Calculated properties

r2SCAN ΔSCF on r2SCAN+rVV10 geometries gives a C atom (bonded to H, 2 C and Hf; one of 5 alike) of intact adsorbed HfCp(NMe2)3 on bare Si0.5Ge0.5(100) in the p(2×2) buckled-dimer reconstruction (adsorbate coverage of 0.82 per nm²) (remark: not checked against measurements; one random arrangement of the alloy; partly dissociated, with a bond stretched by over 18%; at best metastable, as a reacted form is lower) a core-level C 1s binding-energy shift (relative to C bonded to H, 2 C and Hf in gaseous HfCp(NMe2)3) of -0.10 eV, an initial-state part of the C 1s shift (relative to C bonded to H, 2 C and Hf in gaseous HfCp(NMe2)3) of 1.22 eV and a final-state (screening) part of the C 1s shift (relative to C bonded to H, 2 C and Hf in gaseous HfCp(NMe2)3) of -1.32 eV.
RPBE ΔSCF on r2SCAN+rVV10 geometries predicts that a C atom (in a molecule with no bond to the surface; bonded to 3 H and C; one of 2 alike) of intact adsorbed AlMe2(OiPr) on Ru(0001) with one fcc-bound H atom per top-layer Ru atom (adsorbate coverage of 0.99 per nm²) (remark: not checked against measurements; at best metastable, as a reacted form is lower) has a core-level C 1s binding-energy shift (relative to C bonded to 3 H and C in gaseous AlMe2(OiPr), after adding the adsorbate-free surface's work function) of -1.39 eV.
HSE06 ΔSCF on r2SCAN+rVV10 geometries predicts that a C atom (in C2H5Zn; bonded to 2 H, C and Zn) of the adsorbed product of the step ZnEt2 → ZnEt* + Et* on bare InAs(110) (coverage 0.64 per nm²) (remark: not checked against measurements; the product may have lower forms) has a core-level C 1s binding-energy shift (relative to C bonded to 2 H, C and Zn in gaseous ZnEt2) of -0.90 eV.
PBEsol ΔSCF on r2SCAN+rVV10 geometries gives a C atom (in C2H6Ga; bonded to 3 H and Ga, and to Ta of the surface) of the adsorbed product of the step GaMe3 → GaMe2* + Me* on bare Ta(110) (coverage 0.81 per nm²) (remark: not checked against measurements; the product may have lower forms) a core-level C 1s binding-energy shift (relative to C bonded to 3 H and Ga in gaseous GaMe3, after adding the adsorbate-free surface's work function) of -1.06 eV.
r2SCAN ΔSCF on r2SCAN+rVV10 geometries gives a C atom (bonded to 3 H and C) of intact adsorbed HNEtMe on bare alpha-Al2O3 (0001) (adsorbate coverage of 0.73 per nm²) (remark: not checked against measurements) a core-level C 1s binding-energy shift (relative to C bonded to 3 H and C in gaseous HNEtMe) of -0.25 eV, an initial-state part of the C 1s shift (relative to C bonded to 3 H and C in gaseous HNEtMe) of 0.66 eV and a final-state (screening) part of the C 1s shift (relative to C bonded to 3 H and C in gaseous HNEtMe) of -0.91 eV.
PBEsol ΔSCF on r2SCAN+rVV10 geometries gives a C atom (bonded to 3 H and N; one of 8 alike) of intact adsorbed Sn(NMe2)4 on dried amorphous SiO2 surface with strained, exposed Si and a free OH density of 1.4 nm⁻² (adsorbate coverage of 0.69 per nm²) (remark: not checked against measurements; one small patch, and a learned potential made the glass; the surface is metastable, as it has a lower form) a core-level C 1s binding-energy shift (relative to C bonded to 3 H and N in gaseous Sn(NMe2)4) of 0.68 eV.
r2SCAN ΔSCF on r2SCAN+rVV10 geometries predicts that a C atom (bonded to 3 H and N) of intact adsorbed MeNH2 on Ir(111) with a quarter monolayer of O adsorbed at fcc hollows in a (2×2) pattern (adsorbate coverage of 0.98 per nm²) (remark: not checked against measurements) has a core-level C 1s binding-energy shift (relative to C bonded to 3 H and N in gaseous MeNH2, after adding the adsorbate-free surface's work function) of -0.40 eV, an initial-state part of the C 1s shift (relative to C bonded to 3 H and N in gaseous MeNH2, after adding the adsorbate-free surface's work function) of 1.88 eV and a final-state (screening) part of the C 1s shift (relative to C bonded to 3 H and N in gaseous MeNH2, after adding the adsorbate-free surface's work function) of -2.28 eV.
PBEsol ΔSCF on r2SCAN+rVV10 geometries gives a C atom (bonded to H, C and S, and to Ta of the surface; one of 2 alike) of intact adsorbed thiophene on TaN(100) (cubic, clean, distorted) (adsorbate coverage of 0.65 per nm²) (remark: not checked against measurements; the thin slab distorts; the surface is metastable, as it has a lower form; the slab is probably too thin, so it may be 0.4 eV off) a core-level C 1s binding-energy shift (relative to C bonded to H, C and S in gaseous thiophene, after adding the adsorbate-free surface's work function) of -2.63 eV.